Simulation summary

## Sr2NiSeO6 (space group I4/m)
r2SCAN results
remark: not the ground state
volume per atom: 11.5 Å³/atom

## Sc3RhCo2 (space group I4/mmm), external pressure of 3 GPa
MACE-MPA-0 (machine-learned potential) results
volume per atom: 15.5 Å³/atom

## V3InGa2O9 (space group P2_1)
PBE+U results
volume per atom: 11.7 Å³/atom

## Tl3GaAlSb5 (space group Imm2), -1.6% (010) biaxial strain
PBEsol results
volume per atom: 32.8 Å³/atom

## Ba3Fe2GeO9 (space group P-3m1)
r2SCAN results
volume per atom: 12.2 Å³/atom

## NaLi3ZrSe2S2 (space group Cmm2)
PBEsol results
volume per atom: 25.7 Å³/atom

## Ta3Nb4Co6 (space group R-3m), +0.75% (0001) biaxial strain
PBEsol results
volume per atom: 13.9 Å³/atom

## Sr2NiPdS4 (space group C2/m)
PBEsol results
volume per atom: 21.7 Å³/atom